Simulation summary

Y₅Ge₄Se₁₄ (P1̄, #2) / r2SCAN+rVV10 / net spin moment: 0.0 μB/atom